Calculated properties

Within r2SCAN, GaFe₂B₂ (Cmmm) is found to have a magnetization M of 0.61 μB per atom.